* formation of SiH2(OH)2 and PH3 from H2O and SiH2(OH)(PH2) in aqueous solution, 1 M in pure H2O, no dissociation, no explicit solvent waters: PBE0-D3(BJ)/SMD//B3LYP-D4 (remark: checked against only a few measurements) Gibbs energy of reaction at 25 °C -72.6 kJ/mol
* aqueous species SiF(OH)4⁻, trigonal bipyramidal, S = 0: ωB97M-V/SMD//B3LYP-D4 with no outer waters intrinsic atomic orbital charge on Si 1.91 e, intrinsic atomic orbital charge on the F ligand -0.68 e, mean intrinsic atomic orbital charge per hydroxide ligand -0.56 e, intrinsic atomic orbital charge on the most positive H 0.398 e